1. bare tungsten(110), reaction Mo(NMe2)4 → C8H23MoN4* + H* (by C-H scission; Mo(NMe2)4 = tetrakis(dimethylamido)molybdenum), cell footprint 1.13 nm², gas pressure set to 10 Pa: transition-state theory on rev-vdW-DF2//r²SCAN+rVV10 (remark: this method missed its lab check on sticking probabilities; a lower, reacted state exists; other bonds change too; with estimated vibrations) log k<sub>b</sub> (base 10, backward reaction, s⁻¹) at 250 °C -3.3, log10 of the reaction probability per impingement at T = 250 °C 0.0
2. gaseous InMe(acac), name: (acetylacetonato)(methyl)indium: ωB97X-D3(BJ) centre-to-ligand In–C distance 2.178 Å, centre-to-ligand In–O distance 2.173 Å, angle C-In-O 105 deg, bond angle ∠(O–In–O) 85 deg
3. Ru(0001) with 4.0 F per nm² on its terrace, etch step *RuO3 + *F → RuO3F(g) (the Ru is an adatom, and takes F from the terrace), 1.01 nm² cell: r²SCAN+rVV10 (remark: other bonds change too) zero-point correction to the activation barrier -0.02 eV
4. bare (-111) surface of the monoclinic polymorph of HfO<sub>2</sub>, ordered monolayer of the carboxylic acid C7H6O2 (R-COOH → RCOO* + H*, R = phenyl, H* on a surface anion), surface density 4.58 molecules per nm², 2 in each cell: BEEF-vdW on rev-vdW-DF2 geometries (remark: not checked against measurements) average reaction energy per adsorbate (uncoated surface and gas as reference, negative = favourable) -1.91 eV
5. hfac* + HCOOH* → Hhfac* + HCOO* on Ir(111), Hhfac: hexafluoroacetylacetone (enol), hfac: hexafluoroacetylacetonate: RPBE//rev-vdW-DF2 (remark: a lower minimum lies just before the saddle; the top lies below the separated reactants or products) activation energy E<sub>a</sub> (reference: reactants adsorbed separately) -0.20 eV
6. gas-phase abstraction Ni(acac)2 + Cl → Ni(CH3C(O)CHC(CH2)O)(acac) + HCl, acac: acetylacetonate: transition-state theory with Eckart tunneling on r²SCAN-D4//ωB97X-D3(BJ) (remark: not checked against measurements; a ground state's spin is unsure) common logarithm of the high-pressure limiting rate coefficient in cm³ molecule⁻¹ s⁻¹ at 100 °C -9.4, common logarithm of the high-pressure limiting rate coefficient in cm³ molecule⁻¹ s⁻¹ at 200 °C -9.4, common logarithm of the high-pressure limiting rate coefficient in cm³ molecule⁻¹ s⁻¹ at 300 °C -9.3, common logarithm of the high-pressure limiting rate coefficient in cm³ molecule⁻¹ s⁻¹ at 400 °C -9.3
7. α-quartz SiO2 (space group P3221), Sc on Si's site, net spin 2 μB at charge +1 and 1 μB at charge 0, in a metastable form at charge +1: HISS (remark: the same atoms are lower as another defect; the carrier changes its orbital on the way; from an extrapolated curve; such barriers missed their lab check, and real ones can be far lower) classical hole-capture energy barrier from the crossing of the configuration-coordinate curves, initial charge 0 0.04 eV
8. amorphous InGaZnO4 of low density (5.53 g/cm³), O atom (bonded to 2 Ga and 1 Zn; to 1 Ga and 3 Zn without the defect; 2.73 Å from the defect) at interstitial H (charge -1; as H on metal; nearest metals Ga at 1.5 Å, Ga at 2.5 Å, Ga at 2.6 Å, Zn at 3.2 Å and Ga at 3.4 Å): r2SCAN (remark: not checked against measurements; a learned potential made the glass; usually not the lowest form at this charge; includes a lasting rearrangement of the glass; without the cell's charged background, about 0.2 eV higher per unit of positive charge; with the core hole its sign may differ) initial-state O 1s core-level shift (CLS) from the mean O binding energy in the defect-free film 0.11 eV, initial-state O 1s core-level binding energy shift relative to the same atom in the defect-free structure 0.06 eV